Task: estimate the r2SCAN result for Al1 O5 Sc1 Ti1 (Pnma).
Answer: magnetic moment 0.00 μ_B/atom

Q: What does r2SCAN give for Ac3 As4 Au3 (I-43d)?
A: The magnetic moment is 0.00 μ_B/atom.

Task: estimate the PBEsol result for SrNi2As (R-3m).
Answer: magnetic moment 0.00 μ_B/atom

Q: What does r2SCAN+rVV10 give for Ba1 F6 Te1 (P2_12_12_1)?
A: The magnetic moment is 0.00 μ_B/atom.

Q: What does r2SCAN+U give for Zn3MoO6 (R3)?
A: The magnetic moment is 0.00 μ_B/atom.

Task: estimate the HSE06 result for H1 La1 Si1 Zn1 (P4/nmm).
Answer: magnetic moment 0.00 μ_B/atom

Q: What does r2SCAN give for Ac1 Al1 S3 (Pnma)?
A: The magnetic moment is 0.00 μ_B/atom.

Task: estimate the r2SCAN result for BaY2Au2ZnSb4 (I-42d).
Answer: magnetic moment 0.00 μ_B/atom

Task: estimate the r2SCAN result for Re2 Si5 W1 (P4/mmm).
Answer: magnetic moment 0.00 μ_B/atom

Task: estimate the r2SCAN+rVV10 result for Ba2RuC18H18Cl6 (P-1).
Answer: magnetic moment 0.00 μ_B/atom

Task: estimate the r2SCAN+U result for Ag1 Cu1 O2 (P6_3/mmc).
Answer: magnetic moment 0.00 μ_B/atom

Q: What does r2SCAN give for AgCuHgGaS4 (I-4)?
A: The magnetic moment is 0.00 μ_B/atom.

Q: What does r2SCAN+rVV10 give for Ca2 O8 Sn3 (R-3m)?
A: The magnetic moment is 0.00 μ_B/atom.

Q: What does r2SCAN+rVV10 give for Ga6Sn2GeSe9 (P31m)?
A: The magnetic moment is 0.00 μ_B/atom.

Task: estimate the PBEsol result for Hf3 N1 O1 (Fddd).
Answer: magnetic moment 0.00 μ_B/atom

Q: What does r2SCAN give for Pd1 Zn1 (Cmmm)?
A: The magnetic moment is 0.00 μ_B/atom.

Q: What does r2SCAN give for C4 Nb1 Ta3 (Pm-3m)?
A: The magnetic moment is 0.00 μ_B/atom.

Q: What does r2SCAN+rVV10 give for Ga2Te5 (digallium pentatelluride) (Cmc2_1)?
A: The magnetic moment is 0.00 μ_B/atom.

Q: What does r2SCAN give for Al6 Mg5 O14 (Pmma)?
A: The magnetic moment is 0.00 μ_B/atom.

Task: estimate the r2SCAN+rVV10 result for K2 O3 Sn2 (R32).
Answer: magnetic moment 0.00 μ_B/atom

Q: What does r2SCAN give for Nb1 O6 Ta1 Zn1 (P1)?
A: The magnetic moment is 0.00 μ_B/atom.

Task: estimate the r2SCAN result for Bi1 La1 O2 Se1 (Cmcm).
Answer: magnetic moment 0.00 μ_B/atom

Task: estimate the r2SCAN result for Co2 Ge1 Y1 (Pnma).
Answer: magnetic moment 0.00 μ_B/atom

Task: estimate the r2SCAN+rVV10 result for B1 Os3 Pa1 (P6_3/mmc).
Answer: magnetic moment 0.00 μ_B/atom

Q: What does r2SCAN+rVV10 give for Al1 Sb3 (P3m1)?
A: The magnetic moment is 0.00 μ_B/atom.

Task: estimate the r2SCAN result for AgSe (F-43m).
Answer: magnetic moment 0.00 μ_B/atom

Task: estimate the r2SCAN result for C8 Ti5 W3 (R-3m).
Answer: magnetic moment 0.00 μ_B/atom

Task: estimate the r2SCAN+U result for As1 F1 Ni2 O4 (Cc).
Answer: magnetic moment 0.00 μ_B/atom

Q: What does r2SCAN give for B1 Be2 Ga3 O8 (R3)?
A: The magnetic moment is 0.00 μ_B/atom.

Task: estimate the r2SCAN result for CsRb3CaP (P4/nmm) (remark: the magnetic order is undecided).
Answer: magnetic moment 0.05 μ_B/atom

Q: What does r2SCAN+U+rVV10 give for VF4 (P21/c)?
A: The magnetic moment is 0.00 μ_B/atom.

Q: What does r2SCAN give for Ag2 Al1 Cu1 In2 Mg6 (P4/mmm)?
A: The magnetic moment is 0.00 μ_B/atom.